r2SCAN meta-GGA predicts that monoclinic Ag-Zn-Al compound Ag$_2$Zn$_3$Al$_7$ in P2/m, #10 has a reflectivity at 450 nm of 84 %, a reflectivity at 550 nm of 84 %, a reflectivity at 633 nm of 83 % and a reflectivity at 650 nm of 83 %.

r2SCAN+rVV10 predicts that tetragonal Ba-Au-Bi compound BaAu$_2$Bi$_2$ in I4/mmm, #139 has a reflectivity at 450 nm of 42 %, a reflectivity at 550 nm of 43 %, a reflectivity at 633 nm of 54 % and a reflectivity at 650 nm of 56 %.

r2SCAN meta-GGA gives Sc2Ir3Si4 in Cmce a reflectivity at 450 nm of 40 %, a reflectivity at 550 nm of 46 %, a reflectivity at 633 nm of 50 % and a reflectivity at 650 nm of 52 %.

r2SCAN+rVV10 gives monoclinic GeIrS$_4$ in C2/m, #12 a reflectivity at 450 nm of 33 %, a reflectivity at 550 nm of 29 %, a reflectivity at 633 nm of 23 % and a reflectivity at 650 nm of 23 %.

r2SCAN meta-GGA gives trigonal hafnium zirconium tin carbide Hf$_3$ZrSn$_2$C$_2$ in P3m1, #156 a reflectivity at 450 nm of 49 %, a reflectivity at 550 nm of 47 %, a reflectivity at 633 nm of 47 % and a reflectivity at 650 nm of 48 %.

r2SCAN+rVV10 predicts that monoclinic palladium rhodium telluride PdRh$_3$Te$_8$ in C2/m, #12 has a reflectivity at 450 nm of 58 %, a reflectivity at 550 nm of 58 %, a reflectivity at 633 nm of 59 % and a reflectivity at 650 nm of 59 %.

r2SCAN meta-GGA gives tetragonal Sc-Mg-Zr compound ScMg$_2$Zr in P4/mmm, #123 a reflectivity at 450 nm of 63 %, a reflectivity at 550 nm of 62 %, a reflectivity at 633 nm of 60 % and a reflectivity at 650 nm of 59 %.

r2SCAN meta-GGA predicts that triclinic Ti-Nb-Mo compound Ti$_4$Nb$_2$Mo in P-1, #2 has a reflectivity at 450 nm of 51 %, a reflectivity at 550 nm of 56 %, a reflectivity at 633 nm of 61 % and a reflectivity at 650 nm of 62 %.

r2SCAN meta-GGA predicts that Sr6CuAg2 in C2/m has a reflectivity at 450 nm of 51 %, a reflectivity at 550 nm of 70 %, a reflectivity at 633 nm of 74 % and a reflectivity at 650 nm of 73 %.

r2SCAN meta-GGA predicts that tetragonal Ti-Ta-Al compound TiTa$_2$Al in P4/mmm, #123 has a reflectivity at 450 nm of 53 %, a reflectivity at 550 nm of 53 %, a reflectivity at 633 nm of 61 % and a reflectivity at 650 nm of 61 %.

r2SCAN+U gives cubic barium lanthanum manganese oxide BaLa$_3$Mn$_4$O$_{12}$ in Im-3m, #229 a reflectivity at 450 nm of 6 %, a reflectivity at 550 nm of 16 %, a reflectivity at 633 nm of 23 % and a reflectivity at 650 nm of 24 %.

r2SCAN meta-GGA gives Sc6Sb3As2Te in C2/m a reflectivity at 450 nm of 44 %, a reflectivity at 550 nm of 39 %, a reflectivity at 633 nm of 40 % and a reflectivity at 650 nm of 41 %.